one Cs atom on free-standing monolayer 1H-WSe2 with O in place of one Se of the upper face, where it lands from below / r²SCAN+rVV10 / Bader charge of Cs 0.90 e / shortest Cs-Se distance 3.49 Å